Calculated properties

MACE-MPA-0 (machine-learned potential) run on PdNi₅TiSc in P4/mmm, No. 123 finished: energy of mixing from ScTiPd6 and ScTiNi6 in the P4/mmm structure = 48.27 meV/atom